DFT results

At the GGA-PBEsol level, a (100) film of Rh2CoSe6 (about 9 Å thick (on the ordered crystal's own axes)) shows a lattice constant a of 3.650 Å, a lattice constant b of 4.821 Å, a mean distance to the nearest neighbour of 2.393 Å and a height between the outermost atoms of 7.603 Å.